Computed values

Compound & Symmetry & Theory & Result \\
\hline
MnSn2F6 & C2/c & r²SCAN+U & average Bader charge of Mn 1.64 e; average Bader charge of Sn 1.60 e; average Bader charge of F -0.81 e \\
Sc3Al & Immm & r²SCAN & average Bader charge of Al -2.23 e \\
YCu2Sn2 & P4/nmm & r²SCAN & average Bader charge of Y 1.70 e; average Bader charge of Cu -0.47 e; average Bader charge of Sn -0.38 e \\
tetragonal Sc2TiInC & P4/mmm & r²SCAN & average Bader charge of Sc 1.53 e; average Bader charge of Ti 1.26 e; average Bader charge of In -1.98 e; average Bader charge of C -2.35 e \\
InAlO3 & R-3 & r²SCAN & average Bader charge of In 1.95 e; average Bader charge of Al 2.59 e; average Bader charge of O -1.51 e \\
tetragonal Ta5W4Cu & P4/mmm & r²SCAN & average Bader charge of Ta 0.74 e; average Bader charge of W -0.71 e; average Bader charge of Cu -0.84 e \\
Mg2CuAu9 & P4/mmm & r²SCAN & average Bader charge of Mg 1.65 e; average Bader charge of Cu 0.40 e; average Bader charge of Au -0.41 e \\
tetragonal MoCr2Pt9 & P4/mmm & r²SCAN & average Bader charge of Mo 1.28 e; average Bader charge of Cr 1.16 e; average Bader charge of Pt -0.40 e \\
hexagonal PtZn2Ga & P63/mmc & r²SCAN & average Bader charge of Pt -1.42 e; average Bader charge of Zn 0.43 e; average Bader charge of Ga 0.56 e \\
cubic TaMnRuGe & F-43m & r²SCAN & average Bader charge of Ta 1.19 e; average Bader charge of Mn -0.05 e; average Bader charge of Ru -0.99 e; average Bader charge of Ge -0.14 e \\
Sm3NiAlS7 & P63 & r²SCAN & average Bader charge of Sm 1.98 e; average Bader charge of Ni 0.82 e; average Bader charge of Al 2.36 e; average Bader charge of S -1.30 e \\
tetragonal CaZr2Pd3 & P4/mmm & r²SCAN & average Bader charge of Ca 1.34 e; average Bader charge of Zr 1.64 e; average Bader charge of Pd -1.54 e \\